Calculated properties

hybrid DFT (HSE06) run on Ra2CuAmO6 (I4/mmm) finished: computed E_gap = 1.77 eV
hybrid DFT (HSE06) run on Na3Cr3TaS8 (C2/m) finished: computed E_gap = 0.21 eV
hybrid DFT (HSE06) run on Ba2FeF6 (Cmce) finished: computed E_gap = 4.49 eV
hybrid DFT (HSE06) run on Cr2NbSe6 (C2/m) finished: computed E_gap = 0.00 eV